Computed values

r2SCAN on r2SCAN+rVV10 geometries run on a free-standing (-111) film of 6 cation layers cut from monoclinic (P21/c) Hf0.5Zr0.5O2, Hf and Zr in alternate planes, bare, doped with 1 Ba for Hf and 1 O vacancy per 44 Å² cell, dopants in the second cation layer (remark: the same calculation in r2SCAN+rVV10 missed its lab check) finished: segregation energy of Ba from the film's middle, negative if favorable = -0.258 eV per Ba